Simulation summary

WSi/amorphous Al₂O₃ stack by DFT (r2SCAN) (remark: a learned potential made the glass) => workfunction of the detached gate metal 4.676 eV, unrelaxed W_sep 1.249 J/m^2
crystalline Nb3WC4 on amorphous Al2O3 with 7 O/nm² between them by DFT (r2SCAN) (remark: a learned potential made the glass) => workfunction of the detached gate metal 5.385 eV
largely disordered Al3Sr on amorphous ZrO2 with 2 O/nm² between them by DFT (r2SCAN) (remark: a learned potential made the glass) => workfunction of the detached gate metal 3.281 eV, unrelaxed W_sep 2.793 J/m^2
crystalline Ni₃Al/amorphous Al₂O₃ stack by DFT (r2SCAN) (remark: a learned potential made the glass) => workfunction of the detached gate metal 4.801 eV, unrelaxed W_sep 1.617 J/m^2
crystalline MoWN₂/amorphous HfO₂ stack, interfacial oxygen 4.5 nm⁻² by DFT (r2SCAN) (remark: a learned potential made the glass) => workfunction of the detached gate metal 5.883 eV
crystalline VWC₂/amorphous Al₂O₃ stack, interfacial oxygen 7 nm⁻² by DFT (r2SCAN) (remark: a learned potential made the glass) => workfunction of the detached gate metal 5.470 eV
largely disordered Cd₃Mo/amorphous HfO₂ stack, interfacial oxygen 4.5 nm⁻² by DFT (r2SCAN) (remark: a learned potential made the glass) => workfunction of the detached gate metal 4.960 eV
largely disordered BaNi/amorphous HfSiO₄ stack, interfacial oxygen 4.5 nm⁻² by DFT (r2SCAN) (remark: a learned potential made the glass) => workfunction of the detached gate metal 2.342 eV